{"compound": "c-CH2CH2CH2CHCH/Ru(10-11)", "method": "detailed balance with unit sticking on rev-vdW-DF2", "remark": "this method missed its lab check on binding energies", "log10(kd/s⁻¹) for desorption at 200 °C": -1.4, "log10(kd/s⁻¹) for desorption at 300 °C": 2.0, "log10(kd/s⁻¹) for desorption at 400 °C": 4.3}
{"compound": "Mg-Ti co-doped wurtzite AlN with 8.33% Mg and 8.33% Ti on the cation sites", "system": "fully relaxed, one Al40Mg4Ti4N48 SQS, lowest unconstrained polarization switching pathway found for 48 f.u.", "method": "r²SCAN", "remark": "not checked against measurements", "activation barrier for ferroelectric switching [meV per formula unit]": 76.0}
{"compound": "otherwise hydrogen-terminated Si(111) surface", "system": "reaction PH3(g) → PH2* + H* (dissociative adsorption) at two neighbouring top atoms (bare Si and bare Si), 1.15 nm² surface cell", "method": "r2SCAN+rVV10", "new P-Si bond length in the product [Å]": 2.27, "new H-Si bond length in the product [Å]": 1.49}
{"compound": "gas-phase bond cleavage of the CrS cation yielding Cr + S⁺", "method": "ωB97M-V//ωB97X-D3(BJ)", "remark": "not checked against measurements; spin-contaminated", "energy of dissociation at 0 K [eV]": 5.84}